Simulation summary

According to RPBE//rev-vdW-DF2, the reaction MoH2(EtCp)2(g) + 4 chd(g) → Mo(s) + 4 C6H6(g) + 7 C2H4(g) (chd: 1,3-cyclohexadiene) (remark: this method missed its lab check, putting depositions too far uphill) has an electronic reaction energy of -0.21 eV, a reaction free energy with each gas at 1 bar (200 °C) of -5.11 eV, a reaction free energy with each gas at 1 bar (300 °C) of -6.06 eV and a reaction free energy with each gas at 1 bar (400 °C) of -7.00 eV.